crystal  case  method  shortest nonbonded distance from Cl of the adsorbed species to Ti of the substrate surface [Å]  largest Si-Cl bond length change, adsorbed minus free molecule [Å]
SiMe3Cl adsorbed on fluorinated anatase TiO2(101), with 5.2 terminal F and 5.2 bridging F per nm²  coverage 0.86 per nm², intact  r²SCAN+rVV10  4.06  0.012